Simulation summary

At the HISS level, Rb5AuI4 (I4/mmm) (+1.5% (001) biaxial strain) shows a computed band gap of 3.56 eV.
According to HSE, ordered PtAl0.5Ga0.5Ge (P-4m2) has an energy of mixing from PtGaGe and PtAlGe in the F-43m structure of -1.402 meV/atom.
At the LDA level, ZnSiAs2 (R3m) (at 6 GPa) shows a volume of 19.9 Å³ per atom.
At the DD-PBE0 level, BaCdOSe (P63mc) (+1.5% (0001) biaxial strain) shows a computed band gap of 2.85 eV.